{"compound": "Mg2Cd8S6TeSe3", "space_group": "Pm", "method": "DFT-PBEsol", "hole mass (harmonic mean over directions) [m_e]": 0.432}
{"compound": "CdHgZn2S3Se", "space_group": "Cm", "method": "DFT-PBEsol", "hole mass (harmonic mean over directions) [m_e]": 0.234}
{"compound": "WMoSSe3", "space_group": "P21/m", "system": "at 1.5 GPa", "method": "vdW-DF2", "hole mass (harmonic mean over directions) [m_e]": 0.954}
{"compound": "Cs2NaYbCl6", "space_group": "Fm-3m", "system": "+2.4% biaxial strain in the (001) plane, other dimensions held", "method": "DFT (r2SCAN)", "remark": "doubtful", "hole mass (harmonic mean over directions) [m_e]": 1.928}
{"compound": "NaTaO3", "space_group": "Cmmm", "method": "DFT (r2SCAN)", "hole mass (harmonic mean over directions) [m_e]": 2.063}
{"compound": "CsNa2As", "space_group": "Fm-3m", "method": "DFT (LDA)", "hole mass (harmonic mean over directions) [m_e]": 0.192, "shear modulus (Hill average) [GPa]": 7.44, "Young's modulus (Hill average) [GPa]": 20.24, "elastic constant C11 [GPa]": 48.69, "elastic constant C12 [GPa]": 11.62}
{"compound": "CaO2", "space_group": "Pna21", "method": "OFR2", "remark": "doubtful", "hole mass (harmonic mean over directions) [m_e]": 3.525}
{"compound": "LiCa2AgCl6", "space_group": "R3", "method": "LDA (VWN)", "hole mass (harmonic mean over directions) [m_e]": 3.230}
{"compound": "Li2GeSe3", "space_group": "Cc", "method": "DFT-PBEsol", "hole mass (harmonic mean over directions) [m_e]": 0.530}
{"compound": "C8H5ClN4", "space_group": "P-1", "system": "-0.5% biaxial strain in the (001) plane", "method": "rVV10", "hole mass (harmonic mean over directions) [m_e]": 1.995, "energy relative to the unstrained cell [meV/atom]": 0.069, "mean in-plane stress, positive in tension [GPa]": -0.156}
{"compound": "BaK2GeSSe3", "space_group": "P1", "system": "on the lattice of BaAg2GeSSe3", "method": "BEEF-vdW", "hole mass (harmonic mean over directions) [m_e]": 1.052}
{"compound": "C7H9NO2S", "space_group": "P1", "method": "r2SCAN+D3(BJ)", "remark": "doubtful", "hole mass (harmonic mean over directions) [m_e]": 4.088}
{"compound": "Li9BiSb2", "space_group": "Immm", "method": "DFT (LDA)", "hole mass (harmonic mean over directions) [m_e]": 0.256}
{"compound": "In4Ga2Se5S", "space_group": "P3m1", "system": "at 2 GPa", "method": "r2SCAN+D3(BJ)", "hole mass (harmonic mean over directions) [m_e]": 0.230}
{"compound": "Ga4Se3S", "space_group": "P63mc", "system": "at 4.5 GPa", "method": "AK13", "hole mass (harmonic mean over directions) [m_e]": 0.406}
{"compound": "CS2", "space_group": "Pbcn", "system": "at 2 GPa", "method": "r2SCAN+D3(BJ)", "hole mass (harmonic mean over directions) [m_e]": 0.843}
{"compound": "Ca3YNP2", "space_group": "Immm", "system": "+1.5% uniaxial strain along [001]", "method": "DFT-PBEsol", "hole mass (harmonic mean over directions) [m_e]": 0.258, "energy relative to the unstrained cell [meV/atom]": 1.899, "uniaxial stress, positive in tension [GPa]": 1.919}
{"compound": "Pb2TaNbO7", "space_group": "Amm2", "method": "DFT (r2SCAN)", "hole mass (harmonic mean over directions) [m_e]": 2.969}
{"compound": "Sr2NF", "space_group": "Fd-3m", "method": "r2SCAN+D3(BJ)", "remark": "doubtful", "hole mass (harmonic mean over directions) [m_e]": 5.575}
{"compound": "Cd2Be3O5", "space_group": "I-4m2", "method": "revTPSS", "remark": "doubtful", "hole mass (harmonic mean over directions) [m_e]": 0.696}
{"compound": "β-Li3N", "system": "+3% shear strain between [11-20] and [1-100]", "method": "DFT (r2SCAN)", "hole mass (harmonic mean over directions) [m_e]": 1.161, "energy relative to the unstrained cell [meV/atom]": 0.704, "shear stress [GPa]": 1.201}
{"compound": "Cd3SSe2", "space_group": "P3m1", "method": "DFT (LDA)", "hole mass (harmonic mean over directions) [m_e]": 0.195}
{"compound": "BaSrCa2As2O", "space_group": "I4mm", "method": "SCAN", "hole mass (harmonic mean over directions) [m_e]": 0.323}
{"compound": "Cd2Hg3ZnS6", "space_group": "Cm", "method": "EV93", "hole mass (harmonic mean over directions) [m_e]": 0.347}